First-principles data

## HfNbO8TaTi (P-1, No. 2)
DFT (PBE) results
calculated band gap: 0.00 eV

## Pt4Ru (Immm, No. 71)
PET-OMat-S (machine-learned potential) results
shear modulus (Hill average): 90.25 GPa
Young's modulus (Hill average): 241.6 GPa

## ilmenite-type LiO3Ta (R-3, No. 148)
DFT (PBE) results
calculated band gap: 4.41 eV
experimental value: LiO3Ta (R3c): band gap 4.7 eV

## Al3CoNi2 (P2_1/m, No. 11), (010) face, slab thickness = 8.0 Å
DFT-LDA results
density of states within about 0.2 eV of the Fermi level: 0.541 states/eV per atom

## O4TiV (Cmmm, No. 65), (010) face, slab thickness = 13.2 Å
DFT (PBEsol) results
work function: 5.36 eV

## H8Li3N4Na (I-4, No. 82), neutral vacancy on the Li sublattice (6-fold site), 32-atom supercell
r2SCANh results
calculated widest gap near the Fermi level: 1.767 eV
calculated gap between filled and empty levels: 1.486 eV
net spin moment of the cell: 1 μB
largest spin moment on one atom: 0.366 μB

## Heusler MnNi2Sn, (110) face, slab thickness = 8.6 Å
RPBE results
magnetic moment: 1.11 μB/atom

## Cd3Mg3S3Se2Te (P31m, No. 157)
DFT-LDA results
formation energy: -0.92 eV/atom

## HfN3TiZr (Imm2, No. 44), (010) face, slab thickness = 4.4 Å
SevenNet-l3i5 (machine-learned potential) results
surface energy: 1.27 J/m2

## HfS2Te2Zr (Pm, No. 6), sheet, 2 ML
PBE+D3(BJ) results
mean distance to the nearest neighbour: 2.648 Å
height between the outermost atoms: 9.518 Å
mean spacing of the layers: 6.261 Å

## SSeZn2 (Cm, No. 8), (010) face, slab thickness = 3.9 Å
DFT (PBEsol) results
mean distance to the nearest neighbour: 2.275 Å
distance between the film's outermost nuclei: 2.587 Å
shortest distance between two atoms: 2.236 Å

## Al2GaInO6 (Cm, No. 8), neutral In-on-Al antisite defect (site 1 of 2), 30-atom supercell
optB88-vdW results
calculated widest gap near the Fermi level: 2.637 eV
calculated gap between filled and empty levels: 2.637 eV

## Mg2ZnSTe2 (P3m1), (11-20) surface, 8.7 Å film
HSE06@PBE results
electron affinity: 3.51 eV

## AuGeLu (P6_3mc, No. 186)
PET-OMat-S (machine-learned potential) results
formation energy: -0.78 eV/atom

## Ba3HfO9Ti2 (Cmm2, No. 35)
DFT (PBEsol) results
lattice constant a: 5.674 Å
lattice constant b: 17.02 Å
lattice constant c: 4.125 Å

## rutile O2Ti (P4_2/mnm, No. 136), N at the O position, 1 out of 16
MACE-MPA-0 (machine-learned potential) results
substitution energy: 4.20 eV